| compound | space group | system | method | result |
|---|---|---|---|---|
| Ra2GeO4 | I4/mmm | - | PET-MAD-S 1.6 (machine-learned potential) | Voigt–Reuss–Hill shear modulus 47.71 GPa; aggregate Young's modulus Y (VRH) 119.7 GPa; elastic tensor component C11 156.5 GPa; elastic tensor component C12 51.96 GPa; elastic tensor component C13 48.16 GPa; elastic tensor component C33 126.4 GPa |
| ZrCo2Zn | P4/mmm, #123 | cadmium substituting for zinc, substituted fraction x = 1/8 | DFT-PBEsol | substitution energy 0.8 eV |
| Mg2Pt3Pd8 | P-1, #2 | (010) surface, 5.9 Å thin film | DFT-PBEsol | workfunction 4.5 eV |
| CaYZn4 | Immm | neutral Y vacancy, 24-atom cell | DFT-PBEsol | near-Fermi-level density of states (DOS, window half-width ≈ 0.4 eV) 0.646 states/eV per atom |
| USeO5 | P2_1/m, #11 | phosphorus substituting for oxygen (site 1 of 3), substituted fraction x = 1/20 | r2SCAN+D3(BJ) | total magnetization of the cell 1 μB; maximum spin magnetic moment on a single atom 0.338 μB |
| ScNiSi3 | Cmmm, #65 | (100) surface, 3.8 Å thin film | SevenNet-0 (machine-learned potential) | surface energy σ 1.1 J/m² |
| NaBC | P63/mmc | (11-20) surface, 5.6 Å film | DFT-PBEsol | electron affinity 2.0 eV |
| Mg4Hf3ZrCu3AgIn4 | R3m, #160 | - | PET-OMAD-S (machine-learned potential) | formation energy -0.1 eV per atom |